Li₈Sn in I4/mmm, No. 139
functional: PET-OMat-S (machine-learned potential)
elastic tensor component C44: 10.96 GPa
ν_H: 0.319
speed of sound (longitudinal, polycrystalline): 4.184 km s⁻¹
polycrystalline transverse sound velocity: 2.158 km s⁻¹
Θ_D (elastic): 269.8 K

Ga₆P₂AsSb₃ in P3m1, No. 156, lattice fixed to that of Al₆P₂AsSb₃
functional: GGA-PBEsol
elastic tensor component C44: 29.17 GPa
ν_H: 0.237
speed of sound (longitudinal, polycrystalline): 4.539 km s⁻¹
polycrystalline transverse sound velocity: 2.663 km s⁻¹
Θ_D (elastic): 300.2 K

HfTiZr₄In₄ in P4/m, No. 83
functional: PET-OMat-S (machine-learned potential)
elastic tensor component C44: 80.18 GPa
ν_H: 0.260
speed of sound (longitudinal, polycrystalline): 4.656 km s⁻¹
polycrystalline transverse sound velocity: 2.653 km s⁻¹
Θ_D (elastic): 310.1 K

In₄N₂AsSb in P3m1, No. 156
functional: MACE-MPA-0 (machine-learned potential)
elastic tensor component C44: 9.54 GPa
ν_H: 0.398
speed of sound (longitudinal, polycrystalline): 3.513 km s⁻¹
polycrystalline transverse sound velocity: 1.445 km s⁻¹
Θ_D (elastic): 170.1 K

In₅AlAs₄Sb₂ in P3m1, No. 156
functional: GGA-PBEsol
elastic tensor component C44: 21.72 GPa
ν_H: 0.298
empirically estimated Vickers hardness: 3.655 GPa
speed of sound (longitudinal, polycrystalline): 3.949 km s⁻¹
polycrystalline transverse sound velocity: 2.117 km s⁻¹
Θ_D (elastic): 228.3 K

Co₁₁Si₅ in Pm-3m, No. 221
functional: r²SCAN
elastic tensor component C44: 147.2 GPa
largest on-site spin moment: 1.759 Bohr magnetons
ν_H: 0.309
speed of sound (longitudinal, polycrystalline): 6.659 km s⁻¹
polycrystalline transverse sound velocity: 3.503 km s⁻¹
Θ_D (elastic): 531.6 K

NbAs₆O₁₂ in R-3, No. 148
functional: SevenNet-l3i5 (machine-learned potential)
elastic tensor component C44: 4.87 GPa
ν_H: 0.034
speed of sound (longitudinal, polycrystalline): 1.651 km s⁻¹
polycrystalline transverse sound velocity: 1.147 km s⁻¹
Θ_D (elastic): 143.8 K

Sc₅Ag₄Al in P4/mmm, No. 123
functional: PET-OMat-S (machine-learned potential)
elastic tensor component C44: 47.98 GPa
ν_H: 0.347
speed of sound (longitudinal, polycrystalline): 4.475 km s⁻¹
polycrystalline transverse sound velocity: 2.166 km s⁻¹
Θ_D (elastic): 266.3 K

RbCuC₂ in P4₂/mmc, No. 131
functional: SevenNet-0 (machine-learned potential)
elastic tensor component C44: 3.91 GPa
ν_H: 0.284

germanium phosphide (GeP) in P-3m1, No. 164
functional: optB88-vdW
elastic tensor component C44: 33.17 GPa
ν_H: 0.174

CrFe₅Pd₂ in I4/mmm, No. 139
functional: PET-OMat-S (machine-learned potential)
elastic tensor component C44: 72.23 GPa
ν_H: 0.341
speed of sound (longitudinal, polycrystalline): 4.737 km s⁻¹
polycrystalline transverse sound velocity: 2.326 km s⁻¹
Θ_D (elastic): 332.9 K

Ti₄MoC₂N₃ in R3m, No. 160
functional: PET-OMat-S (machine-learned potential)
elastic tensor component C44: 177.5 GPa
ν_H: 0.260
speed of sound (longitudinal, polycrystalline): 8.890 km s⁻¹
polycrystalline transverse sound velocity: 5.063 km s⁻¹
Θ_D (elastic): 779.6 K